ωB97M-V//ωB97X-D3(BJ) run on gas-phase dissociation GaMe(tBu)⁻ → GaMe + tBu⁻ (remark: not checked against measurements) finished: dissociation energy at 0 K = 2.16 eV
LAK + Boltzmann transport run on atomic nitrogen on cubic fluorite CoSi2(110) at a coverage of one adatom per cell, 120 Å² surface cell (remark: the same calculation in r2SCAN missed its lab check on pure metals; the bare face reconstructs in this cell) finished: diffuseness 1 - p of electron scattering (share of drift momentum lost, 0 if specular) = 0.712, added resistivity times thickness per surface of a thick film (averaged over current directions) = 12.51 μΩ cm nm, added resistivity times thickness per surface of a thick film (current along [1-10]) = 13.44 μΩ cm nm, added resistivity times thickness per surface of a thick film (current along [001]) = 11.58 μΩ cm nm, diffuse-scattering cross-section per defect = 49.8 Å², rise in resistivity times thickness over the clean surface's, scaled to one defect per nm² = 8.76 μΩ cm nm
hybrid DFT (HSE06) run on tetragonal PdBi2, r2SCAN structure (remark: without dispersion, so weakly bound layers or chains may lie too far apart; the lattice has imaginary phonons at 295 K in one or more functionals) finished: mean Fermi velocity = 11.4 ×10⁵ m/s
RPBE//rev-vdW-DF2 run on the reaction CH3OH* + Cl* → CH3O* + HCl* on Mo(111) (remark: freeing the products takes more than this barrier; a lower minimum lies just before the saddle; no saddle was found on the path; a reactant or product has no intact minimum) finished: energy of the proposed path's top above the separately adsorbed reactants = 1.18 eV